Computed values

Compound; Symmetry; Functional; Median optical transition energy [eV]
TiCuCsSe₃; No. 11; Hartree-Fock; 11.39